DFT results

Task: estimate the r2SCAN+rVV10 result for C<sub>6</sub>H<sub>8</sub>F<sub>5</sub>NS in P-1, triclinic.
Answer: 3p-projected electron count per S site in the occupied bands 1.8, occupied S 3p band center relative to the valence band maximum -6.53 eV, 2p-projected electron count per F site in the occupied bands 5.4 and occupied F 2p band center relative to the valence band maximum -3.81 eV

Q: What does r²SCAN give for Mn2NiP in I-4?
A: The enthalpy of formation is -0.47 eV atom⁻¹.

Q: What does r²SCAN give for Sc<sub>4</sub>ZrN<sub>5</sub> (scandium zirconium nitride) in Immm, orthorhombic?
A: The colour parameter L* is 46, the CIE a* is -7, the yellowness (b*) is -20 and the chroma C* is 21.

Q: What does r²SCAN give for Ba<sub>3</sub>Ru<sub>2</sub>O<sub>7</sub> (barium ruthenium oxide) in Cmmm, orthorhombic?
A: The Curie temperature (Tc) is 231 K, the T<sub>MFA</sub> is 627 K, the Curie–Weiss temperature is 627 K and the magnon bandwidth W is 431 meV.

Task: estimate the HSE06 result for Ca2FeAlO5 in Ima2.
Answer: size of the largest magnetic moment inside any iron atomic sphere 3.93 μ_B

Task: estimate the r²SCAN result for NaPbClF<sub>2</sub> in Cmcm, orthorhombic.
Answer: average volume of sodium atoms by Bader partitioning 9.3 Å3, average volume of lead atoms by Bader partitioning 22.4 Å3, average volume of chlorine atoms by Bader partitioning 33.9 Å3 and average volume of fluorine atoms by Bader partitioning 14.6 Å3

Task: estimate the r2SCAN+rVV10 result for Y<sub>8</sub>Ge<sub>3</sub>CTe<sub>4</sub> in R-3m, rhombohedral.
Answer: Im ε<sub>inter</sub> at ħω = 3 eV 9.1 and Im ε<sub>inter</sub> at ħω = 5 eV 10

Task: estimate the r2SCAN+rVV10 result for C<sub>12</sub>H<sub>26</sub>N<sub>6</sub>O<sub>8</sub> in P-1, triclinic.
Answer: electron effective mass along an axis tilted 4 degrees from [110] 1.3 mₑ, electron effective mass along an axis tilted 7 degrees from [1−11] 1.4 mₑ and electron effective mass along an axis tilted 30 degrees from [10−1] 4.3 mₑ

Task: estimate the r²SCAN result for La3Rh2Al4 in C2/m.
Answer: minimum Rh–Al interatomic distance 2.47 Å, minimum La–Rh interatomic distance 3.04 Å and minimum La–Al interatomic distance 3.26 Å

Q: What does r2SCAN+rVV10 give for intermetallic BaGaBi<sub>2</sub> in C2/c, monoclinic?
A: The ρλ figure of merit along the worst transport axis is 47.4 ×10⁻¹⁶ Ω m².

Task: estimate the r²SCAN result for Ba3Zn2Ga4 in P-6m2.
Answer: B<sub>0</sub> 39 GPa

Q: What does r²SCAN give for KNaZrF<sub>6</sub> (potassium sodium zirconium fluoride) in P-31c, trigonal?
A: The minimum Zr–F interatomic distance is 2.02 Å, the minimum Na–F interatomic distance is 2.29 Å and the minimum K–F interatomic distance is 2.68 Å.

Task: estimate the r²SCAN result for intermetallic Ti<sub>2</sub>Nb<sub>3</sub>Mo<sub>2</sub> in C2/m, monoclinic.
Answer: ω<sub>p</sub> 4.66 eV, √⟨v_F²⟩ 3.51 ×10⁵ m/s, resistivity–mean free path product (ρλ) 8.74 ×10⁻¹⁶ Ω m², smallest principal plasma frequency 3.70 eV, maximum plasma frequency 5.57 eV and figure of merit ρλ along the optimal transport axis 5.94 ×10⁻¹⁶ Ω m²

Q: What does r2SCAN+U give for NiTa<sub>2</sub>O<sub>6</sub> (nickel tantalum oxide) in P4<sub>2</sub>/mnm, tetragonal?
A: The mean Bader charge on nickel atoms is 1.40 e, the mean Bader charge on tantalum atoms is 3.06 e and the mean Bader charge on oxygen atoms is -1.25 e.

Q: What does r²SCAN give for NiCo<sub>2</sub>IrSe<sub>8</sub> (nickel cobalt iridium selenide) in P2/m, monoclinic?
A: The volume is 18.3 A^3/atom.

Q: What does r²SCAN give for Ti<sub>3</sub>C<sub>2</sub>O in C2/m, monoclinic?
A: The average volume of titanium atoms by Bader partitioning is 8.0 Å3, the average volume of carbon atoms by Bader partitioning is 12.5 Å3 and the average volume of oxygen atoms by Bader partitioning is 11.1 Å3.